| Compound | System | Method | Remark | Result |
|---|---|---|---|---|
| hydroxylated monoclinic ZrO₂(1̄11) surface (4.5 bridging OH/nm²) | N atom (in C9H17N2O3Zr; bonded to 2 C and Zr, and to Zr of the surface; one of 2 alike) of the adsorbed product of the step O-Zr(C5H5)(NMe2)2* + O3 → O-Zr(C5H5)(NMe2)(NMeCH2-OOOH)* (earlier: ZrCp(NMe2)3 binds at O-H and loses NMe2 as HNMe2), surface coverage 0.75 nm⁻² | HSE06 ΔSCF on r2SCAN+rVV10 geometries | its lab check passed, but had no case like this; the product may have lower forms | N 1s binding energy (referenced to the vacuum level of the adsorbate-free surface, calibrated to one measured line) 402.80 eV |
| bare AlN(10-10) | surface N atom (bonded to 3 Al, and to C of the adsorbate; level with the adsorbate-free surface's top heavy atom) beside intact adsorbed hexafluorobutadiene, coverage 1.08 per nm² | PBEsol ΔSCF on r2SCAN+rVV10 geometries | its lab check passed, but had no case like this; at best metastable, as a reacted form is lower | N 1s binding energy (referenced to the vacuum level of the adsorbate-free surface, calibrated to one measured line) 402.68 eV; E_B(N 1s) − E_B(substrate N 1s) 1.33 eV |